Simulation summary

[PET-MAD-S 1.6 (machine-learned potential)] PbSrF4 [R-3m, rhombohedral]: shear modulus (Hill average) = 29.91 GPa, Young's modulus (Hill average) = 79.12 GPa, elastic constant C11 = 115.1 GPa, elastic constant C12 = 54.07 GPa, elastic constant C13 = 54.74 GPa, elastic constant C33 = 111.4 GPa
[PET-OMAD-S (machine-learned potential)] Cd2MgSeTe2 [P3m1, trigonal]: shear modulus (Hill average) = 13.08 GPa, Young's modulus (Hill average) = 35.41 GPa, elastic constant C11 = 62.92 GPa, elastic constant C12 = 32.42 GPa, elastic constant C13 = 27.39 GPa, elastic constant C33 = 63.90 GPa
[MACE-MPA-0 (machine-learned potential)] VMoCr2N4 [P3m1, trigonal]: shear modulus (Hill average) = 145.2 GPa, Young's modulus (Hill average) = 377.1 GPa, elastic constant C11 = 483.8 GPa, elastic constant C12 = 193.6 GPa, elastic constant C13 = 213.6 GPa, elastic constant C33 = 618.5 GPa
[PET-OMAD-S+D3(BJ) (machine-learned potential)] Cs2GeClBr5 [I4mm, tetragonal]: shear modulus (Hill average) = 9.95 GPa, Young's modulus (Hill average) = 24.91 GPa, elastic constant C11 = 32.68 GPa, elastic constant C12 = 5.59 GPa, elastic constant C13 = 12.15 GPa, elastic constant C33 = 25.91 GPa